Calculated properties

| Formula | System | Functional | Remark | Quadrupole coupling C_Q of ¹⁷O [MHz] | Field-gradient asymmetry η |
|---|---|---|---|---|---|
| low-density amorphous structure of InGaZnO4 at 5.53 grams per cubic centimetre | O atom (bonded to 1 In, 1 Ga and 2 Zn; 2.87 Å from the defect) at interstitial H (charge -1; as a hydroxyl; nearest metals Zn at 2.3 Å, Zn at 2.4 Å, Ga at 3.0 Å, In at 3.0 Å and Zn at 3.0 Å) | DFT-r2SCAN | such values missed their lab check; a learned potential made the glass; metals trap two of the electrons, and in HSE06 such forms are almost never as stable as charge +1; includes a lasting rearrangement of the glass | -1.56 | 0.78 |